Formula  Theory  Remark  Segregation energy from its most stable site in bulk Cu (negative if bound) [eV]
Si diffusion along the Σ11 (113)[1-10] symmetric tilt grain boundary in fcc Cu  RPBE  the same calculation in r2SCAN missed its lab check  -0.06